DFT results

Formula, Symmetry, System, Functional, Remark, Change of the net moment by a vacancy [μB]
honeycomb IrLi₂O₃, -, neutral O vacancy defect (Vac_{O}), DFT-r2SCAN, -, 0.00
CdSiAsP, "Cc, monoclinic", neutral Cd vacancy defect (Vac_{Cd}), r2SCAN+rVV10, unsure, 0.00
Cd₃B₂O₆, "P-1, triclinic", neutral O vacancy defect (Vac_{O}), DFT-r2SCAN, -, 0.00
CuScGe, "Pnma, orthorhombic", neutral Sc vacancy defect (Vac_{Sc}), DFT-r2SCAN, -, 0.00
Pt₅Ni₇, "P2, monoclinic", neutral Pt vacancy defect (Vac_{Pt}), DFT-r2SCAN, -, -0.23
PdCuAsSe₂, "Cmc2₁, orthorhombic", neutral Se vacancy defect (Vac_{Se}), DFT-r2SCAN, -, 0.00
Ti3TlN, Pm-3m, neutral N vacancy, DFT-r2SCAN, -, 0.32
CrLa₃N₅, "I4/mcm, tetragonal", neutral N vacancy defect (Vac_{N}), r2SCAN+rVV10, -, 0.54
Zn₃Pd₂Ba₃, "Cmcm, orthorhombic", neutral Zn vacancy defect (Vac_{Zn}), DFT-PBEsol, -, 0.00
Ru₂SrBa₃O₉, "C2/c, monoclinic", neutral O vacancy defect (Vac_{O}), DFT-r2SCAN, -, 0.00
SrTeO₄, "Pbcn, orthorhombic", neutral O vacancy defect (Vac_{O}), r2SCAN+rVV10, -, 0.00
Au₃Mg₂K, "Cmcm, orthorhombic", neutral Mg vacancy defect (Vac_{Mg}), DFT-r2SCAN, -, 0.00
perovskite IrCaO₃, -, neutral O vacancy defect (Vac_{O}), DFT-r2SCAN, -, 0.15
Mo₅GdO₈, "P2₁/c, monoclinic", neutral Mo vacancy defect (Vac_{Mo}), DFT-r2SCAN, -, 1.1
AlCuTeS, "Cc, monoclinic", neutral S vacancy defect (Vac_{S}), r2SCAN+rVV10, -, 0.00
Ga₃CuAs₂Te₂, "P-4m2, tetragonal", neutral Cu vacancy defect (Vac_{Cu}), DFT-r2SCAN, -, 0.00
monoclinic V₂MnO₆, -, neutral O vacancy defect (Va_{O}), r2SCAN+U, -, 2
Y₂O₂Te, "I4/mmm, tetragonal", neutral O vacancy defect (Vac_{O}), DFT-r2SCAN, -, 0.00
double perovskite WCdSr₂O₆, "P2₁/c, monoclinic", neutral O vacancy defect (Vac_{O}), DFT-r2SCAN, -, 0.00
AgSbS, "Pnma, orthorhombic", neutral S vacancy defect (Vac_{S}), DFT-r2SCAN, -, 0.00
ordered Mg₀.₅Hg₀.₅Se, "I-42d, tetragonal", neutral Hg vacancy defect (Vac_{Hg}), DFT-r2SCAN, -, 0.00
Rh₂CoO₄, "Fd-3m, cubic", neutral O vacancy defect (Vac_{O}), DFT-r2SCAN, -, 0.00
Nb₂ZnBa₃O₉, "P-3m1, trigonal", neutral O vacancy defect (Vac_{O}), DFT-r2SCAN, -, 0.00
Al₅C₃N, "P6₃/mmc, hexagonal", neutral N vacancy defect (Vac_{N}), DFT-r2SCAN, -, 0.00
Ag2S, Cmcm, neutral Ag vacancy, r2SCAN+rVV10, -, 0.00
LaPdPb, P-62m, neutral Pd vacancy, DFT-r2SCAN, -, 0.00
AgIn3Sb2Te2, P-4m2, neutral Te vacancy, r2SCAN+rVV10, -, 0.00
Ca2ZnN2, I4/mmm, neutral N vacancy, DFT-r2SCAN, unsure, 0.00
Cu2CdSnTe2Se2, Fmm2, neutral Se vacancy, r2SCAN+rVV10, -, 0.00
HgTiB₂O₆, "R-3, rhombohedral", neutral O vacancy defect (Vac_{O}), DFT-r2SCAN, -, 0.00
InHg₂CuS₄, "I-4, tetragonal", neutral Cu vacancy defect (Vac_{Cu}), DFT-r2SCAN, -, 0.00
TiNaCsO₃, "Cmcm, orthorhombic", neutral O vacancy defect (Vac_{O}), DFT-r2SCAN, -, 0.00